DFT results

According to DFT (r2SCAN), an interstitial Mn in OSG (SiCOH) (a quarter of bridging linkages CH2) (charge state q = +1, arithmetic mean over cells) (remark: the glass is a bond-switching model; an electronic state is unsure) has a Bader charge of Mn (at the transition state of migration) of 0.93 e, a net spin moment (at the transition state of migration) of 5.3 μB, a distance from Mn to its nearest atom (at the transition state of migration) of 2.18 Å and a strain energy of the glass (at the transition state of migration) of 0.54 eV.
At the DFT (r2SCAN) level, Mn on Si's site in NiSi2 (Fm-3m) shows a Bader charge of Mn of 0.76 e, a magnetic moment of Mn of 3.69 μB, a relaxation volume of -0.7 Å³, a shortest Mn-Ni distance of 2.45 Å and a shortest Mn-Si distance of 2.64 Å.
According to DFT (r2SCAN), Mn migration by the vacancy mechanism in ZrSi2 (Cmcm) (on Zr's site, paired with a vacancy of Zr, axes c < a < b) has a Bader charge of Mn (in the lowest state) of 0.63 e, a magnetic moment of Mn (in the lowest state) of 3.30 μB, a relaxation volume (in the lowest state) of -15.3 Å³ and a shortest Mn-Si distance (in the lowest state) of 2.55 Å.
According to DFT (r2SCAN), vacancy-assisted manganese migration in hexagonal molybdenum monocarbide (MoC) (P-6m2, #187) (occupying the Mo lattice site, associated with a missing Mo atom) has a Bader charge of Mn (in the lowest state) of 0.95 e, a magnetic moment of Mn (in the lowest state) of 0.67 μB, a relaxation volume (in the lowest state) of -6.6 Å³ and a shortest Mn-C distance (in the lowest state) of 2.04 Å.